First-principles data

crystal & symmetry & system & functional & result \\
\hline
C$_{14}$H$_{11}$NO$_2$S & P$\bar{1}$, triclinic & - & r²SCAN+rVV10 & volume 9.8 Å³ per atom \\
FrMn$_5$Te$_8$ & C2/m, monoclinic & - & r²SCAN+rVV10 & volume 28.4 Å³ per atom \\
Ba$_2$IrO$_6$Th & Fm$\bar{3}$m, cubic & 193Ir Mössbauer spectroscopy & r²SCAN & isomer shift against Ir metal (Ir) -1.03 mm/s; quadrupole splitting (Ir) 0.00 mm/s \\
MgInAlO4 & P4122 & - & r²SCAN & electron density of states mass 0.32 m_e; effective density of conduction states at 300 K 4.5e+18 per cm³; distance to the next conduction band 2.19 eV; hole mass 2.5 m_e; hole density of states mass 11 m_e; effective density of valence states at 300 K 9e+20 per cm³ \\
BaRbS$_4$Ta & P2$_1$/m, monoclinic & - & r²SCAN+rVV10 & field gradient Vzz (Rb) 1.08 ×10²¹ V/m²; field gradient's asymmetry (Rb) 0.53; quadrupole coupling size (Rb) 3.49 MHz; highest NQR line (Rb) 1.82 MHz; field gradient Vzz (Ba) -5.65 ×10²¹ V/m²; field gradient's asymmetry (Ba) 0.93 \\
AgCuY$_3$ & Cmcm, orthorhombic & - & r²SCAN & electrons per atom (filled shells, Y 4d) 2.1; band centre from the Fermi level (filled shells, Y 4d) -1.47 eV; electrons per atom (filled shells, Cu 3d) 9.7; band centre from the Fermi level (filled shells, Cu 3d) -2.97 eV; electrons per atom (filled shells, Ag 4d) 9.7; band centre from the Fermi level (filled shells, Ag 4d) -5.38 eV \\
As$_3$La$_8$NS$_3$ & R$\bar{3}$m, rhombohedral & - & r²SCAN+rVV10 & electrons outside the atoms per formula unit 0.13 \\
Ag$_4$Ba$_5$Mg & P4/mmm, tetragonal & - & r²SCAN & plasma frequency 3.77 eV; rms Fermi velocity 4.62 ×10⁵ m/s; resistivity times mean free path 17.3 ×10⁻¹⁶ Ω m²; lowest plasma frequency 3.73 eV; highest plasma frequency 3.84 eV; resistivity times mean free path along best axis 16.9 ×10⁻¹⁶ Ω m² \\
Y5Al3 & P63/mcm & - & r²SCAN & states at the Fermi level per eV per atom of its element (Y 4d) 1.22; states at the Fermi level per eV per atom of its element (Al 3p) 0.96 \\
GaZnZr & P6$_3$/mmc, hexagonal & - & r²SCAN & colour CIELAB (L*) 75; colour CIELAB (a*) 2; colour CIELAB (b*) 4; colour CIELAB (C*) 4 \\
Rb$_2$KCl$_3$ & Immm & - & r²SCAN + SOC & valence spin splitting 0.00 meV; valence spin splitting coefficient α 0.00 eV Å; conduction spin splitting 0.00 meV; conduction spin splitting coefficient α 0.00 eV Å \\
Br$_8$HgTl$_6$ & R$\bar{3}$, rhombohedral & - & r²SCAN+rVV10 shifted to the HSE06 gap & refractive index at 589 nm (across c) 2.36; refractive index at 589 nm (along c) 2.39 \\